Calculated properties

| Crystal | Space group | System | Theory | Remark | Effective diffusion activation energy, Re vacancy mechanism, c direction, 300 °C, including vacancy formation and migration [eV] |
|---|---|---|---|---|---|
| intermetallic Al6Re | No. 63 | 0.2 at% Re above stoichiometry | PBEsol + dilute-defect thermodynamics | the same calculation in r2SCAN missed its lab check on diffusion in compounds; a lower path may exist; may not be converged with the cell's size | 6.97 |